Crystal; Space group; Theory; Remark; Conduction-band effective mass [m₀]
Ge2Bi2Se5; Cm; PBEsol; doubtful: the gap is so narrow that the bands may be inverted; 0.16
BaSrSnTe3; C2; PBEsol; -; 0.21
Ba2CrO3F; P4/nmm; r²SCAN; -; 0.66
Ca4MgTe3S2; Imm2; r²SCAN; -; 0.47
InGa2Te3; Cm; HSEsol+SOC; -; 0.19
Li2AgVS3Se; Cm; LDA; -; 2.31
In3GaBP2As3; C2; r²SCAN; -; 0.08
Cs4Se2TeS3; P1; PBEsol; -; 0.53